First-principles data

We ran transition-state theory on PBEsol on a single Co adatom on Ru(0001) with Pb in a quarter of its top layer (remark: not checked against measurements; a lower site may have been missed; the adatom is metastable, as it's lower once it enters or rearranges the surface; a lower route may have been missed; the added element's arrangement is assumed) and found that its surface-diffusion hop rate per path, lowest-barrier direction, 25 °C is 4.5e-05 s⁻¹, its surface-diffusion hop rate per path, lowest-barrier direction, 100 °C is 0.13 s⁻¹, its surface-diffusion hop rate per path, lowest-barrier direction, 250 °C is 1100 s⁻¹ and its surface-diffusion hop rate per path, lowest-barrier direction, 400 °C is 180000 s⁻¹.

We ran transition-state theory on r2SCAN+rVV10 on a single W adatom on Al(111) under 3% of biaxial tension (remark: not checked against measurements; functionals disagree on its spin; the prefactor is assumed, and may be tenfold off) and found that its surface-diffusion hop rate per path, lowest-barrier direction, 25 °C is 1100 s⁻¹, its surface-diffusion hop rate per path, lowest-barrier direction, 100 °C is 130000 s⁻¹, its surface-diffusion hop rate per path, lowest-barrier direction, 250 °C is 3.1e+07 s⁻¹ and its surface-diffusion hop rate per path, lowest-barrier direction, 400 °C is 6.8e+08 s⁻¹.

We ran transition-state theory on PBEsol on an isolated W adatom on Rh(111) under 1.5% biaxial tensile strain (remark: not checked against measurements) and found that its surface-diffusion hop rate per path, lowest-barrier direction, 25 °C is 31000 s⁻¹, its surface-diffusion hop rate per path, lowest-barrier direction, 100 °C is 1.2e+06 s⁻¹, its surface-diffusion hop rate per path, lowest-barrier direction, 250 °C is 8.1e+07 s⁻¹ and its surface-diffusion hop rate per path, lowest-barrier direction, 400 °C is 8.3e+08 s⁻¹.

When one cobalt adatom on a 1×1 commensurate ruthenium overlayer two atomic layers thick on Cu(111) is calculated with transition-state theory on PBEsol (remark: not checked against measurements; the adatom is partly embedded, or the surface buckles under it; probably depends on the cell's size; the added element's arrangement is assumed), the surface-diffusion hop rate per path, lowest-barrier direction, 25 °C is 0.014 s⁻¹, the surface-diffusion hop rate per path, lowest-barrier direction, 100 °C is 11 s⁻¹, the surface-diffusion hop rate per path, lowest-barrier direction, 250 °C is 21000 s⁻¹ and the surface-diffusion hop rate per path, lowest-barrier direction, 400 °C is 1.4e+06 s⁻¹.

When an isolated W adatom on Ti(0001) under 1.5% biaxial tensile strain is calculated with transition-state theory on PBEsol (remark: not checked against measurements; functionals disagree on its spin; the prefactor is assumed, and may be tenfold off; only a scale, as the barrier is under 3 kT), the surface-diffusion hop rate per path, lowest-barrier direction, 400 °C is 8.4e+11 s⁻¹.

We ran transition-state theory on r2SCAN+rVV10 on an isolated Mn adatom on Ir(111) under 3% biaxial compressive strain (remark: not checked against measurements; only a scale, as the barrier is under 3 kT) and found that its surface-diffusion hop rate per path, lowest-barrier direction, 400 °C is 1.8e+11 s⁻¹.